r2SCAN predicts that migration of the Ag interstitial in niobium carbide NbC [#225] has a Bader charge of Ag (at the transition state) of 0.02 e, a magnetic moment of Ag (at the transition state) of 0 μB, a relaxation volume (at the transition state) of 26.1 Å³, a shortest Ag-C distance (at the transition state) of 1.97 Å and a shortest Ag-Nb distance (at the transition state) of 2.29 Å. r2SCAN on r2SCAN+rVV10 geometries predicts that a surface Ag atom (bonded to 9 Ag, and to Cl and Mo of the adsorbate; level with the adsorbate-free surface's top heavy atom) beside the adsorbed product of the step MoCl5 → MoCl4* + Cl* on bare Ag(111) (coverage 0.87 per nm²) (remark: may be in another magnetic state; the product may have lower forms; may include a change of magnetic state) has a Bader charge of Ag (with the core hole, counting its charge) of 0.56 e.